Simulation summary

Formula & Space group & Case & Theory & Remark & Result \\
\hline
MgAg2In & Fm-3m & r2SCAN structure & LAK + Boltzmann transport with a constant mean free path & the same calculation in r2SCAN missed its lab check; the lattice has imaginary phonons at 295 K in one or more functionals & 295 K ordinary Hall coeff. (low field, − for electrons, + for holes) 2.44 ×10⁻¹⁰ m³/C \\
Li2ZnGe & P63/mmc & r2SCAN structure & r²SCAN + SOC + Boltzmann transport with a constant mean free path & the same calculation in r2SCAN missed its lab check; so anisotropic that a polycrystal's value can lie far from the mean & ordinary Hall coefficient for B ∥ a and ω_cτ ≪ 1 at 295 K (R_H < 0 for electrons) -26.0 ×10⁻¹⁰ m³/C; low-field ordinary R_H (295 K, H ∥ c) 30.8 ×10⁻¹⁰ m³/C; ordinary R_H at 295 K (low-field limit, directional average, negative if electron-like) -7.06 ×10⁻¹⁰ m³/C \\
tetragonal InNi2Zr2 & No. 127 & r2SCAN structure & r²SCAN + SOC + Boltzmann transport with a constant relaxation time & the same calculation in r2SCAN missed its lab check on Hall coefficients for a constant mean free path; so anisotropic that a polycrystal's value can lie far from the mean & ordinary Hall coefficient for B ∥ a and ω_cτ ≪ 1 at 295 K (R_H < 0 for electrons) 3.36 ×10⁻¹⁰ m³/C; low-field ordinary R_H (295 K, H ∥ c) 10.0 ×10⁻¹⁰ m³/C; ordinary R_H at 295 K (low-field limit, directional average, negative if electron-like) 5.57 ×10⁻¹⁰ m³/C \\
BaZnSn & P63/mmc & r2SCAN structure & LAK + Boltzmann transport with a constant relaxation time & the same calculation in r2SCAN missed its lab check on Hall coefficients for a constant mean free path; the mean Hall coefficient's sign depends on the scattering that is assumed; so anisotropic that a polycrystal's value can lie far from the mean & ordinary Hall coefficient for B ∥ a and ω_cτ ≪ 1 at 295 K (R_H < 0 for electrons) 37.7 ×10⁻¹⁰ m³/C; low-field ordinary R_H (295 K, H ∥ c) 172 ×10⁻¹⁰ m³/C; ordinary R_H at 295 K (low-field limit, directional average, negative if electron-like) 82.6 ×10⁻¹⁰ m³/C \\
cubic Ga2Ni6Y3 & No. 229 & r2SCAN structure & PBEsol + Boltzmann transport with a constant mean free path & the same calculation in r2SCAN missed its lab check & 295 K ordinary Hall coeff. (low field, − for electrons, + for holes) -1.51 ×10⁻¹⁰ m³/C \\
tetragonal PdLaSb2 & No. 129 & r2SCAN structure & PBEsol + Boltzmann transport with a constant mean free path & the same calculation in r2SCAN missed its lab check; without dispersion, so weakly bound layers or chains may lie too far apart; the mean Hall coefficient's sign depends on the scattering that is assumed; so anisotropic that a polycrystal's value can lie far from the mean & ordinary Hall coefficient for B ∥ a and ω_cτ ≪ 1 at 295 K (R_H < 0 for electrons) 4.57 ×10⁻¹⁰ m³/C; low-field ordinary R_H (295 K, H ∥ c) 0.806 ×10⁻¹⁰ m³/C; ordinary R_H at 295 K (low-field limit, directional average, negative if electron-like) 3.31 ×10⁻¹⁰ m³/C \\
orthorhombic PtTiSi & No. 62 & r2SCAN structure, axes b < a < c & r²SCAN + SOC + Boltzmann transport with a constant relaxation time & the same calculation in r2SCAN missed its lab check on Hall coefficients for a constant mean free path; a component's sign depends on the scattering that is assumed & ordinary Hall coefficient for B ∥ a and ω_cτ ≪ 1 at 295 K (R_H < 0 for electrons) -40.3 ×10⁻¹⁰ m³/C; ordinary R_H at 295 K (H ∥ b, low-field limit, negative if electron-like) 53.8 ×10⁻¹⁰ m³/C; low-field ordinary R_H (295 K, H ∥ c) -12.3 ×10⁻¹⁰ m³/C; ordinary R_H at 295 K (low-field limit, directional average, negative if electron-like) 0.393 ×10⁻¹⁰ m³/C \\
orthorhombic RuTiSi & No. 62 & r2SCAN structure, axes b < a < c & PBEsol + Boltzmann transport with a constant relaxation time & the same calculation in r2SCAN missed its lab check on Hall coefficients for a constant mean free path; the mean Hall coefficient's sign depends on the scattering that is assumed & ordinary Hall coefficient for B ∥ a and ω_cτ ≪ 1 at 295 K (R_H < 0 for electrons) 15.4 ×10⁻¹⁰ m³/C; ordinary R_H at 295 K (H ∥ b, low-field limit, negative if electron-like) -7.09 ×10⁻¹⁰ m³/C; low-field ordinary R_H (295 K, H ∥ c) -5.10 ×10⁻¹⁰ m³/C; ordinary R_H at 295 K (low-field limit, directional average, negative if electron-like) 1.07 ×10⁻¹⁰ m³/C \\
hexagonal Ru3YB2 & No. 191 & r2SCAN structure & LAK + Boltzmann transport with a constant relaxation time & the same calculation in r2SCAN missed its lab check on Hall coefficients for a constant mean free path & ordinary Hall coefficient for B ∥ a and ω_cτ ≪ 1 at 295 K (R_H < 0 for electrons) 1.68 ×10⁻¹⁰ m³/C; low-field ordinary R_H (295 K, H ∥ c) 0.151 ×10⁻¹⁰ m³/C; ordinary R_H at 295 K (low-field limit, directional average, negative if electron-like) 1.17 ×10⁻¹⁰ m³/C \\
α-LaC2 & - & r2SCAN structure & LAK + Boltzmann transport with a constant mean free path & the same calculation in r2SCAN missed its lab check & ordinary Hall coefficient for B ∥ a and ω_cτ ≪ 1 at 295 K (R_H < 0 for electrons) -2.81 ×10⁻¹⁰ m³/C; low-field ordinary R_H (295 K, H ∥ c) -2.81 ×10⁻¹⁰ m³/C; ordinary R_H at 295 K (low-field limit, directional average, negative if electron-like) -2.81 ×10⁻¹⁰ m³/C \\
tetragonal LuB2C2 & No. 127 & r2SCAN structure & r²SCAN + SOC + Boltzmann transport with a constant mean free path & the same calculation in r2SCAN missed its lab check & ordinary Hall coefficient for B ∥ a and ω_cτ ≪ 1 at 295 K (R_H < 0 for electrons) -3.43 ×10⁻¹⁰ m³/C; low-field ordinary R_H (295 K, H ∥ c) -1.60 ×10⁻¹⁰ m³/C; ordinary R_H at 295 K (low-field limit, directional average, negative if electron-like) -2.82 ×10⁻¹⁰ m³/C \\
Li2PdIn & F-43m & - & r²SCAN + Boltzmann transport with electron-phonon scattering & this method missed its lab check on Hall coefficients for a constant mean free path & 295 K ordinary Hall coeff. (low field, − for electrons, + for holes) 1.02 ×10⁻¹⁰ m³/C; phonon-limited μ_H(295 K) 12 cm²/(V s) \\